Computed values

Calculations on MgCu4Sn-type MgLaNi4 with PET-OMAD-S (machine-learned potential) yield a volume of 14 Å³/atom.
With MACE-MPA-0 (machine-learned potential), we obtain for Sr3HfTiMnO9 (P3m1) a lowest optical phonon at the zone centre (negative if imaginary) of 57.45 cm⁻¹.